Computed values

Within transition-state theory on rev-vdW-DF2//r²SCAN+rVV10, the reaction O-[C3H9Si]* + CoCp2 → O-Co(C5H5)* + [C3H9Si]C5H5 (CoCp2 = bis(cyclopentadienyl)cobalt) at a full inhibitor layer of (dimethylamino)trimethylsilane (bound by SiMe3(NMe2) + H* → SiC3H9* + C2H7N; 0.7 per nm²) on methylated a-SiO2 (SiOCH model) with 2.8 Si-CH3 and 1.4 OH per nm² (10 Pa gas pressure, 1.45 nm² cell) (remark: not checked against measurements; a higher saddle may lie on the way; from a constrained structure, not a true saddle; its electronic state is in doubt; one patch of a glass that a learned potential made; the slab may have a lower form; with estimated vibrations) is found to have a log10 of the net rate per site in s⁻¹, ignoring competing reactions (150 °C) of -27.4, a log10 of the net rate per site in s⁻¹, ignoring competing reactions (250 °C) of -22.2 and a log10 of the net rate per site in s⁻¹, ignoring competing reactions (350 °C) of -18.7.

A Cl atom (bonded to Ta) of intact adsorbed TaCl5 on clean (0001) surface of ruthenium (θ = 0.99 nm⁻²) was studied in r²SCAN ΔSCF on r²SCAN+rVV10 geometries (remark: not checked against measurements), where its initial-state part of the Cl 2p3/2 shift (relative to Cl bonded to Ta in gaseous TaCl5, 2.27 Å from its heavy neighbour, after adding the adsorbate-free surface's work function) equals -1.47 eV.

gaseous AlMe3(OH2) (name: aquatrimethylaluminium) was studied in CCSD(T)//ωB97X-D3(BJ) (remark: not checked against measurements; more diffuse functions might bind the anion more), where its adiabatic electron affinity equals 0.29 eV and its anion vertical detachment energy equals 0.35 eV.

An O atom (bonded to 1 In, 1 Ga and 1 Zn; 3.12 Å from the defect) at an O vacancy holding one H (charge -1; as H on metal; the missing O was bonded to 1 In and 2 Ga; nearest metals Ga at 1.7 Å, Ga at 1.8 Å, In at 2.5 Å, Ga at 3.4 Å and Zn at 3.4 Å) in amorphous InGaZnO4 (cooled at 270 K/ps) was studied in DFT-r2SCAN (remark: not checked against measurements; a learned potential made the glass; metals trap two of the electrons, and in HSE06 such forms are almost never as stable as charge +1; includes a lasting rearrangement of the glass; without the cell's charged background, about 0.2 eV higher per unit of positive charge; with the core hole its sign may differ), where its initial-state O 1s binding-energy shift (relative to its element's mean in the defect-free film) equals -0.25 eV and its initial-state O 1s binding-energy shift (relative to the same atom without the defect) equals -0.35 eV.